First-principles data

We ran r2SCAN on SrTl3 [#221] and found that its nearest neighbours (Sr–Tl) is 3.50 Å. When Li3SbS4 [#31] is calculated with r2SCAN, the nearest neighbours (Sb–S) is 2.34 Å and the nearest neighbours (Li–S) is 2.41 Å. We ran r2SCAN on La2IrPd3Si4 [P-4m2] and found that its nearest neighbours (Ir–Si) is 2.46 Å, its nearest neighbours (Pd–Si) is 2.46 Å and its nearest neighbours (La–Pd) is 3.24 Å. When YCuSnS3 [#40] is calculated with r2SCAN, the nearest neighbours (Cu–S) is 2.33 Å, the nearest neighbours (Sn–S) is 2.68 Å and the nearest neighbours (Y–S) is 2.73 Å. When Cs2TmNpSe4 [P2/m] is calculated with r2SCAN+rVV10, the nearest neighbours (Tm–Se) is 2.85 Å, the nearest neighbours (Np–Se) is 2.94 Å and the nearest neighbours (Cs–Se) is 3.54 Å. We ran r2SCAN on Ti2Zn [#63] and found that its nearest neighbours (Zn–Zn) is 2.76 Å, its nearest neighbours (Ti–Zn) is 2.79 Å and its nearest neighbours (Ti–Ti) is 2.80 Å. When Mg5NiAu6 [#71] is calculated with r2SCAN, the nearest neighbours (Ni–Au) is 2.69 Å and the nearest neighbours (Mg–Au) is 2.76 Å. When KW3Cl9 [P-31m] is calculated with r2SCAN+U, the nearest neighbours (W–Cl) is 2.43 Å and the nearest neighbours (K–Cl) is 3.33 Å.